First-principles data

DFT-HSE06 run on AlAs, fluorine in an interstitial position (F_i), with the pure elements as reservoirs (remark: a lower state may be missing; not checked against measurements) finished: formation energy (EF = Eg/2) = -2.68 eV, most stable charge state with the Fermi level at midgap = -1 e, charge-state +1 formation energy (EF at the VB maximum) = -2.54 eV, charge-state -1 formation energy (EF at the VB maximum) = -1.64 eV
r2SCAN with HSE06 band edges run on beta-Si3N4, platinum in an interstitial position (Pt_i), in the growth that favours it most, with chemical potentials relative to the elements of -0.35 eV for Pt (remark: a lower state may be missing; an unsure finite-size correction; not checked against measurements) finished: charge-state +4 formation energy (EF at the VB maximum) = 2.82 eV, charge-state +3 formation energy (EF at the VB maximum) = 2.06 eV
r2SCAN+rVV10 run on W(CO)6 adsorbed on Si(100)-(2×1), with one OH and one H on each dimer, and every OH on the same side of the row, coverage 0.85 per nm², intact finished: surface deformation energy = 0.07 eV, ΔE_def of the adsorbate = 0.02 eV, interaction energy (E_int) of the distorted fragments, adsorbate and surface = -0.57 eV, nonlocal vdW term of the adsorption energy = -0.41 eV
DFT-HSE06 run on near-interfacial V_O in model 2 of an amorphous SiO2/InGaZnO4 bilayer, both layers amorphous, 4.2 Å into the amorphous InGaZnO4 from interface 1, at a site bonded to 3 Ga, Fermi level at the VBM of amorphous InGaZnO4, against O2 molecules (remark: one site in one model; includes a wider rearrangement of the stack; not converged with the cell's size; a lower structure may be missing; not checked against measurements) finished: formation energy of the defect with charge q = +2 = -1.04 eV
LAK on r2SCAN geometries run on a-In-Ga-O (cation ratio In:Ga = 1:1), O atom (bonded to 2 In and 1 Ga at 1.87 to 2.11 Å), defect-free, quenched sample 4 (remark: such values missed their lab check; a learned potential made the glass) finished: C_Q(¹⁷O) = 6.01 MHz
ωB97M-V//ωB97X-D3(BJ) run on reaction SiH3(NSi2H6)(g) + e⁻ → SiH3⁺(g) + NSi2H6(g) + 2e⁻ (remark: not checked against measurements) finished: thermodynamic threshold (T = 0 K) = 12.65 eV
harmonic transition-state theory on RPBE//rev-vdW-DF2 run on dissociation of adsorbed C2H2 into 2 adsorbed CH on Mo(110) finished: base-10 logarithm of the forward reaction rate constant in s⁻¹ at 200 °C = 2.5, base-10 logarithm of the forward reaction rate constant in s⁻¹ at 300 °C = 4.4, base-10 logarithm of the forward reaction rate constant in s⁻¹ at 400 °C = 5.8, log10 of the backward rate constant in site⁻¹ s⁻¹ at 300 °C and unit coverages = 2.8, log10 γ at 300 °C, γ = reaction probability per gas-surface collision = 0.0
r2SCAN+rVV10 run on bare Cu(111) surface, reaction RuCp2 → C10H9Ru* + H* (by C-H scission; RuCp2 = bis(cyclopentadienyl)ruthenium) at a full inhibitor layer of aniline (bound by aniline → C6H6N* + ½ H2; 5.4 per nm²), less one molecule per cell,, 1.48 nm² cell finished: TS bond length of the reacting C–H pair = 1.99 Å, TS bond length of the reacting H–Cu pair = 1.74 Å, TS bond length of the reacting C–Cu pair = 2.07 Å
HISS run on self-trapped holes (a peroxide at charge +2) in amorphous In-Ga-Zn oxide (In:Ga:Zn = 5:1:3), on atoms within a few Å of an O site at the top of the valence band, originally bonded to Zn at 1.90 Å, Zn at 1.94 Å, Zn at 1.95 Å, In at 2.64 Å (remark: a learned potential made the glass; not checked against measurements, and a related check on crystals missed; a single hole may be bound too weakly; one site in one model) finished: (2+/1+) CTL below the CBM = 1.23 eV, (1+/0) CTL below the CBM = 1.87 eV, (2+/1+) CTL above the VBM = 1.85 eV, (1+/0) CTL above the VBM = 1.21 eV
CCSD(T)//ωB97X-D3(BJ) run on gas-phase dissociative electron attachment e⁻ + GeMeBr → GeMe⁻ + Br (remark: not checked against measurements) finished: thermodynamic threshold (T = 0 K) = 2.70 eV
PBEsol on r2SCAN+rVV10 geometries run on TiO2 (rutile), (101) film clamped to the lattice of MoO2, space group P1, the ideal rutile cell's axes (remark: this method missed its lab check) finished: ε∞ along a = 6.28, ε^∞_bb = 6.55, high-frequency dielectric constant along c = 8.38
DFT-r2SCAN run on amorphous phase of In-Ga-Zn-O with 1:3:6 cation stoichiometry, Ga atom (neighbours O at 1.82, 1.84 and 1.85 Å; H at 1.70 Å; nearest metal Zn at 2.95 Å; 1.7 Å from the defect) at an O vacancy holding one H (charge +1; as H on metal; the missing O was bonded to 1 In, 1 Ga and 2 Zn; nearest metals Ga at 1.9 Å, Zn at 2.0 Å, Zn at 2.4 Å, In at 2.8 Å and Zn at 3.6 Å) (remark: not checked against measurements; a learned potential made the glass; without the cell's charged background, about 0.2 eV higher per unit of positive charge; with the core hole its sign may differ) finished: initial-state gallium 1s core-electron binding energy minus its mean value in the film without defects = 0.63 eV, Ga 1s binding energy shift in the initial-state approximation, relative to the same atom without the defect = 0.65 eV
DFT-r2SCAN run on GaN, lithium substitutional on gallium complexed with hydrogen in an interstitial position (Li_Ga–H_i), charge -1, C3v symmetry, local vibrational mode: the highest of 6, mainly a stretch of N-H finished: harmonic frequency = 3562 cm^-1, harmonic LVM frequency ω after D-for-H substitution at the defect = 2595 cm^-1, ν̃_harm (¹⁴N → ¹⁵N at an N 1.01 Å from the defect H) = 3555 cm^-1
DFT (LDA) run on polar o-ZrO2 co-doped with cation-site Nb (12.5%) and anion-site N (6.25%), stress-free, one quasi-random Zr28Nb4O60N4 cell, uniform polarization reversal through the tetragonal structure (remark: not checked against measurements; the tetragonal structure is distorted) finished: ΔEsw (switching barrier) = 41.8 meV per formula unit, reaction energy of polarization switching, E_final − E_initial, without dopant rearrangement = -0.7 meV per formula unit, half the switched polarization along c = 57.4 μC/cm2
optB88-vdW//r2SCAN+rVV10 run on bare Ru(0001), reaction [CH3S]* + Ru(EtCp)2 → EtCp* + [CH3S]Ru(EtCp) (Ru(EtCp)2 = bis(ethylcyclopentadienyl)ruthenium) at a full inhibitor layer of methanethiol (bound by MeSH → CH3S* + ½ H2; 6.3 per nm²), 1.57 nm² cell (remark: not checked against measurements) finished: net reaction energy with reactants and products at infinite separation = 3.51 eV
RPBE on rescaled r2SCAN geometries run on Mo2N [I41/amd, no. 141], isolated [100] wire in vacuum, 0.46 nm in diameter,, 6 atoms per repeat, as Mo4N2, 300 K, current along the wire (remark: not checked against measurements; run without spin, though it may be magnetic) finished: ballistic conductance Gb = 1.88 G₀, area-specific ballistic conductance G_bal/A = 0.852 ×10¹⁵ S/m², conductance per unit cross section relative to bulk in the ballistic limit = 0.923, σ/σ_bulk in the constant relaxation time approximation with τ = τ_bulk = 1.11
DFT-r2SCAN run on amorphous phase of In-Ga-Zn-O with 4:2:3 cation stoichiometry, O atom (bonded to 1 In, 1 Ga and 2 Zn; 3.42 Å from the defect) at an O vacancy (charge +2; the missing O was bonded to 2 In and 2 Ga; nearest metals Ga at 2.3 Å, In at 2.3 Å, Ga at 2.6 Å, In at 2.6 Å and In at 3.4 Å) (remark: not checked against measurements; a learned potential made the glass; without the cell's charged background, about 0.2 eV higher per unit of positive charge; with the core hole its sign may differ) finished: initial-state oxygen 1s core-electron binding energy minus its mean value in the film without defects = 0.95 eV, O 1s binding energy shift in the initial-state approximation, relative to the same atom without the defect = 0.06 eV
scalar-relativistic r2SCAN run on N + Xe system (two neutral atoms in free space), lowest electronic state found, positive if the Xe end is positive finished: dipole moment at a separation of 0.2 Å = 3.82 D, dipole moment at a separation of 0.25 Å = 3.48 D, dipole moment at a separation of 0.3 Å = 2.82 D, dipole moment at a separation of 0.35 Å = 1.82 D, dipole moment at a separation of 0.4 Å = 1.60 D, dipole moment at a separation of 0.45 Å = 2.32 D
r2SCAN+rVV10 run on CF3COOH adsorbed on hydroxylated monoclinic ZrO2(-111), with 4.5 bridging OH per nm², coverage 0.75 per nm², intact (remark: not checked against measurements; at best metastable, as a reacted form is lower in r2SCAN+rVV10; a bond of the surface opens) finished: binding energy to the surface (negative if bound) = -1.57 eV
ωB97M-V//ωB97X-D3(BJ) run on gas-phase abstraction Ru(C2H5)Cp(CO)2 + CH3 → Ru(CH3CH)Cp(CO)2 + CH4 (remark: this method missed its lab check on transition metals' reaction enthalpies) finished: ΔH of reaction at 298 K = -34.7 kJ mol⁻¹, molar Gibbs energy change on reaction at 100 °C and a pressure of 1 bar = -36.3 kJ mol⁻¹, molar Gibbs energy change on reaction at 200 °C and a pressure of 1 bar = -36.4 kJ mol⁻¹, molar Gibbs energy change on reaction at 300 °C and a pressure of 1 bar = -36.3 kJ mol⁻¹, molar Gibbs energy change on reaction at 400 °C and a pressure of 1 bar = -36.1 kJ mol⁻¹
DFT-r2SCAN run on amorphous phase of In-Ga-Zn-O with 2:1:3 cation stoichiometry, O atom (bonded to 1 In and 3 Zn; 3.99 Å from the defect) at an O vacancy holding two H (charge +2; as one H on metal and a hydroxyl; the missing O was bonded to 1 In and 2 Zn; nearest metals Zn at 1.9 Å, In at 2.2 Å, Zn at 2.4 Å, In at 3.1 Å and Zn at 3.6 Å) (remark: such values missed their lab check; a learned potential made the glass; the sign means little, as η is near 1) finished: C_Q(¹⁷O) = 1.59 MHz, EFG tensor asymmetry = 1
r2SCAN+rVV10//rev-vdW-DF2 run on the reaction CH2C(CH2)C(CH2)CH2* → CH2C(CH)C(CH2)CH2* + H* on Al-terminated RuAl(100) (remark: not checked against measurements) finished: ΔrE for separately adsorbed species = 1.56 eV
DD-PBE0 on HSE06 geometries run on Ge, monovacancy (V_Ge), at the measured lattice, charge -1, spin 1/2, about Cs symmetry, nucleus: Ge with 3 Ge at 2.51 to 2.53 Å, 3.35 Å from the atom with the most spin (remark: probably depends on the cell's size; sensitive to the k-mesh; rough, as it's sensitive to the k-mesh; the isotropic part lacks core polarization) finished: ⁷³Ge isotropic HF parameter a = -9.43 MHz, uniaxial part (A∥ − A_iso)/2 of the Ge-73 hyperfine tensor = 0.13 MHz
PBEsol on rescaled r2SCAN geometries run on WSi2 [I4/mmm, no. 139], neutral silicon vacancy (V_Si), removed Si referred to the pure element (remark: not checked against measurements; vacancy energies converge slowly with the cell's size in this crystal) finished: energy of formation = 2.23 eV